Simulation summary

Calculations on the Sc-Pd-Au compound ScPdAu in I4mm with r2SCAN meta-GGA yield a shear modulus of elasticity of 43.2 GPa, a Young's modulus of elasticity of 117 GPa, a ν of 0.35, a mass density of 11 g/cm3, an incompressibility K of 132 GPa and an A^U of 1.5.
Calculations on Ca₄SeS₃ in P4/mmm with r2SCAN meta-GGA yield a shear modulus of elasticity of 41.2 GPa, a Young's modulus of elasticity of 100 GPa, a ν of 0.22, a mass density of 2.92 g/cm3, an incompressibility K of 58.6 GPa and an A^U of 0.25.
With r2SCAN meta-GGA, we obtain for La6RuIr2Au in R3 a shear modulus of elasticity of 16.6 GPa, a Young's modulus of elasticity of 44.3 GPa, a ν of 0.33, a mass density of 8.15 g/cm3, an incompressibility K of 43.9 GPa and an A^U of 0.39.
With r2SCAN meta-GGA, we obtain for TaNb₄Si₃ (tantalum niobium silicide) in I4/mcm a shear modulus of elasticity of 115 GPa, a Young's modulus of elasticity of 292 GPa, a ν of 0.26, a mass density of 8.27 g/cm3, an incompressibility K of 204 GPa and an A^U of 0.19.
With r2SCAN meta-GGA, we obtain for Sc2NiPtC in P4/mmm a shear modulus of elasticity of 70.3 GPa, a Young's modulus of elasticity of 183 GPa, a ν of 0.30, a mass density of 7.94 g/cm3, an incompressibility K of 148 GPa and an A^U of 0.65.
With r2SCAN meta-GGA, we obtain for RbVO₂(IO₃)₂ in P1̄ a shear modulus of elasticity of 14.9 GPa, a Young's modulus of elasticity of 37.2 GPa, a ν of 0.25, a mass density of 4.37 g/cm3, an incompressibility K of 22.2 GPa and an A^U of 1.3.
Calculations on bismuth diselenide in C2/m with r2SCAN+rVV10 yield a shear modulus of elasticity of 9.7 GPa, a Young's modulus of elasticity of 25.9 GPa, a ν of 0.34, a mass density of 6.91 g/cm3, an incompressibility K of 24.5 GPa and an A^U of 15.
Calculations on C₂H₅KN₃O₃PS₂ in P1̄ with r2SCAN+rVV10 yield a shear modulus of elasticity of 9.0 GPa, a Young's modulus of elasticity of 22.6 GPa, a ν of 0.26, a mass density of 1.92 g/cm3, an incompressibility K of 13.9 GPa and an A^U of 2.1.
With r2SCAN meta-GGA, we obtain for LiGaSnF₆ (lithium gallium tin fluoride) in P312 a shear modulus of elasticity of 22.6 GPa, a Young's modulus of elasticity of 60.8 GPa, a ν of 0.35, a mass density of 4.35 g/cm3, an incompressibility K of 65.7 GPa and an A^U of 1.9.
With r2SCAN meta-GGA, we obtain for Y3GeSe2 in Immm a shear modulus of elasticity of 51.3 GPa, a Young's modulus of elasticity of 126 GPa, a ν of 0.23, a mass density of 5.59 g/cm3, an incompressibility K of 76.3 GPa and an A^U of 0.68.
Calculations on the Ta-Mo-Pt compound TaMoPt₂ in Pmm2 with r2SCAN meta-GGA yield a shear modulus of elasticity of 147 GPa, a Young's modulus of elasticity of 375 GPa, a ν of 0.28, a mass density of 17.7 g/cm3, an incompressibility K of 280 GPa and an A^U of 0.15.
Calculations on Sc₄GeCAs in I4mm with r2SCAN meta-GGA yield a shear modulus of elasticity of 63.0 GPa, a Young's modulus of elasticity of 156 GPa, a ν of 0.23, a mass density of 4.28 g/cm3, an incompressibility K of 97.7 GPa and an A^U of 0.54.
Calculations on AgZn4Ga in C2/m with r2SCAN meta-GGA yield a shear modulus of elasticity of 21.6 GPa, a Young's modulus of elasticity of 58.7 GPa, a ν of 0.36, a mass density of 7.79 g/cm3, an incompressibility K of 51.6 GPa and an A^U of 3.2.
Calculations on the Ni-Al compound Ni₂Al₉ in P2₁/c with r2SCAN meta-GGA yield a shear modulus of elasticity of 60.6 GPa, a Young's modulus of elasticity of 154 GPa, a ν of 0.27, a mass density of 3.66 g/cm3, an incompressibility K of 112 GPa and an A^U of 0.32.
With r2SCAN+U, we obtain for MnOF in P4₁2₁2 a shear modulus of elasticity of 67.7 GPa, a Young's modulus of elasticity of 179 GPa, a ν of 0.32, a mass density of 4.62 g/cm3, an incompressibility K of 168 GPa and an A^U of 1.8.
Calculations on LaMg3Rh4 in P4/mmm with r2SCAN meta-GGA yield a shear modulus of elasticity of 44.9 GPa, a Young's modulus of elasticity of 119 GPa, a ν of 0.32, a mass density of 7.76 g/cm3, an incompressibility K of 112 GPa and an A^U of 0.03.